HSE06 predicts that Na2FeSnS4 (#42) has a largest spin moment on one atom of 3.465 μB. r2SCAN predicts that PbBeS2 (#166) (at a pressure of 1.5 GPa) has a density of states within about 0.2 eV of the Fermi level of 0.058 states/eV per atom. LDA gives Cs3PoF (#221) a bulk modulus of 26 GPa. r2SCAN gives Mg2CdCo4O7 (#160) a density of 4.896 g/cm³, a mean distance to the nearest neighbour of 1.972 Å, a lattice constant a of 3.253 Å, a lattice constant c of 56.49 Å and a mean distance from the Co site to its 4 nearest neighbours of 1.975 Å.